First-principles data

TiSn$_{2}$Pt$_{2}$Se$_{10}$ (space group C2/m, no. 12) was studied in rVV10, where its volume equals 24 Å³ per atom. SbTeSe (space group C2/m, no. 12) was studied in r²SCAN, where its volume equals 32 Å³ per atom. Within r²SCAN, a neutral W vacancy (VW) (next to 4 Ti and 4 W) in TiW (space group Pmmn, no. 59) (32-atom cell) is found to have a mean outward shift of the defect site's first shell of neighbours of -0.138 Å and a largest shift of a host atom of 0.616 Å. The (11-20) surface of ilmenite NiTiO3 (space group R-3) (7.5 Å film) was studied in HISS (remark: not the ground state), where its largest spin moment on one atom equals 1.771 μB. Y$_{4}$Zn$_{2}$SnSiN$_{8}$ (space group Cm, no. 8) was studied in HSE06 (remark: doubtful: it includes the strain energy of another functional's geometry), where its energy of mixing from Y2ZnSnN4 and Y2ZnSiN4 in the Pm structure equals -6.660 meV/atom. Within rMS-RPBEl, a neutral Y vacancy (VY) (6-fold site) in Y$_{3}$Se$_{2}$ (space group R$\bar{3}$m, no. 166) (35-atom cell) is found to have a density of states within about 0.4 eV of the Fermi level of 0.814 states/eV per atom. CoSi(100) surface (space group Pnma, no. 62) (5.3 Å film) was studied in rMS-RPBEl, where its work function equals 4.8 eV. In the lab, CoSi (P213) shows a work function of 4.87 eV (polycrystal). Within r²SCAN, Ge-site Sb (SbGe) in Mg$_{3}$CuAl$_{3}$Ge$_{2}$ (space group P31m, no. 157) (1 in 6) is found to have a density of states within about 0.4 eV of the Fermi level of 0.246 states/eV per atom.